Calculated properties

| crystal | symmetry | case | theory | remark | result |
|---|---|---|---|---|---|
| Ba₂LaNbO₆ | C2/m | Pb_Nb center, site fraction 1/4 | r2SCAN | - | cell spin magnetic moment 1 μB; maximum local spin moment 0.146 μB |
| Cs₂TiSb₂ | Ibam | Csᵢ⁰ center, periodic cell with 30 atoms | PBEsol | - | cell spin magnetic moment 1 μB; maximum local spin moment 0.411 μB |
| La₂Y₃LuO₉ | P3m1 | V_Y⁰ center (site 3 of 3), periodic cell with 45 atoms | r2SCAN | - | cell spin magnetic moment 3 μB; maximum local spin moment 0.259 μB |
| ordered chalcopyrite zinc tin diphosphide | - | Co_Zn center, doped with 12.5% cobalt | SOGGA | doubtful: the moment doesn't fit the electron count, so bands are partly filled on this k-mesh | cell spin magnetic moment 0.717 μB; maximum local spin moment 0.414 μB |
| Mg₂AgF₅ | Cmcm | V_F⁰ center (site 1 of 3), periodic cell with 48 atoms | PBEsol | - | cell spin magnetic moment 1 μB; maximum local spin moment 0.178 μB |
| GaBP₂ | P-4m2 | Si_P center, site fraction 1/16 | PBEsol | doubtful | cell spin magnetic moment 0.480 μB; maximum local spin moment 0.047 μB |
| cobalt pyroborate | P-1 | Al_Co center (site 2 of 2), site fraction 1/8 | r2SCAN | doubtful: the cell isn't fully relaxed | cell spin magnetic moment 20 μB; maximum local spin moment 2.628 μB |
| rhombohedral LaGaO3 | R-3c | Ti substituting for Ga, 25% Ti | PBEsol+U | - | cell spin magnetic moment 1 μB; maximum local spin moment 0.874 μB |
| K2NiF4-type dibarium stannate | - | C_O center (next to 1 Sn), doped with 25% carbon | r2SCAN | - | cell spin magnetic moment 2 μB; maximum local spin moment 1.234 μB |
| Fr2PtH4 | I4/mmm | neutral Fr vacancy, 28-atom cell | r2SCAN+rVV10 | - | cell spin magnetic moment 1 μB; maximum local spin moment 0.104 μB |
| Ga₂B₃N₅ | Cm | Zn_Ga center (site 1 of 2), site fraction 1/6 | r2SCAN | doubtful: the moment doesn't fit the electron count, so bands are partly filled on this k-mesh | cell spin magnetic moment 0.541 μB; maximum local spin moment 0.132 μB |
| Ga₆AlAs₇ | R3 | V_As⁰ center (site 3 of 3), periodic cell with 42 atoms | r2SCAN | doubtful | cell spin magnetic moment 0.500 μB; maximum local spin moment 0.071 μB |
| chalcopyrite copper indium disulfide | - | Na_In center, site fraction 1/10 | r2SCAN | doubtful: the moment doesn't fit the electron count, so bands are partly filled on this k-mesh | cell spin magnetic moment 1.057 μB; maximum local spin moment 0.067 μB |
| ScBr₂I | C2/m | Zr_Sc center, site fraction 1/8 | r2SCAN | - | cell spin magnetic moment 1 μB; maximum local spin moment 0.547 μB |
| Co₇Si | Fm-3m | Sb_Si center, site fraction 1/4 | PBEsol | doubtful | cell spin magnetic moment 36.63 μB |
| Zr₃SnO₈ | P-43m | Bi_Sn center, site fraction 1/4 | AM05 | - | cell spin magnetic moment 0.999 μB; maximum local spin moment 0.164 μB |